crystal & space group & system & functional & net magnetization [μ_B/atom] \\
\hline
NiC2N2SeS & #8 & spins 120° spiral & LDA+U & 0.00 \\